Calculated properties

## β-ZrF4(100) with one added ZrF4 unit, reaction ZrBr3* + F* + SiBr4(g) → ZrBr4* + SiFBr3(g) at the added Zr atom (originally bonded to 6 F), 1.54 nm² cell
HSE06-D3(BJ)//r2SCAN+rVV10 results
remark: not checked against measurements; a state may be metastable
ΔE_uptake of the ligand: -0.08 eV